DFT results

crystal & space group & system & theory & result \\
\hline
TlYOSe & Pmm2, orthorhombic & biaxially strained by +1.6% in the (010) plane & PBE & longest distance from Tl to its first shell of neighbours 3.023 Å; strain normal to the (010) plane -1.477 % \\
ZrZnTl$_{2}$S$_{4}$ & C2/m, monoclinic & biaxially strained by +1% in the (001) plane & PBE & longest distance from Tl to its first shell of neighbours 3.750 Å; strain normal to the (001) plane -1.069 % \\